ωB97M-V//ωB97X-D3(BJ) run on gas-phase dissociative electron attachment e⁻ + TaCl5(NCMe) → TaCl4(NCMe)⁻ + Cl, NCMe: acetonitrile (remark: not checked against measurements) finished: thermochemical threshold energy at 0 K = 1.84 eV